First-principles data

formula, symmetry, case, theory, ionization potential [eV], measured
AgHF2, P-6m2, (11-21) surface, DFT (r2SCAN), 7.05, -
ThSiS₄(101) slab, I4₁/a, -, DFT (PBEsol), 6.06, -
LaAl(BO₃)₂(101̄4) slab, R3̄, -, DFT (r2SCAN), 6.41, -
rutile tin(IV) oxide(110) slab, -, -, DFT (r2SCAN), 7.68, SnO2 (P42/mnm): ionisation energy = 7.9 eV (valence band maximum relative to vacuum)
pyrochlore Pb₂Os₂O₇(211) slab, -, -, DFT (r2SCAN), 4.52, -
Al₄BiSb₃(102) slab, I4̄2m, -, DFT (r2SCAN), 4.94, -
perrhenic anhydride (Re₂O₇), Cmc2₁, (100) face, DFT (r2SCAN), 9.18, -
Hf₂Ta₂O₉(100) slab, Ima2, -, DFT (r2SCAN), 9.50, -
MnHfO3, R3c, (11-20) surface, DFT (r2SCAN), 5.20, -
stibioclaudetite (SbAsO₃), -, (010) face, r2SCAN+rVV10, 6.07, -
Na9Ag3BiNb3O16, R3m, (11-20) surface, DFT (r2SCAN), 3.38, -
Li₃InSe₂Cl₂(114) slab, P4̄m2, -, r2SCAN+rVV10, 6.09, -